formula, symmetry, case, functional, remark, result
CSiO4, "P-3m1, No. 164", -, PBE, doubtful, electron effective mass m* 0.42 m_e
SrSnZr2O6, "P4/mmm, No. 123", under 4 GPa pressure, PBEsol, -, lattice parameter a 4.094 angstrom; cell parameter along the c axis 8.196 angstrom; density ρ 5.859 g cm⁻³; mean distance to the closest neighbouring atom 2.214 angstrom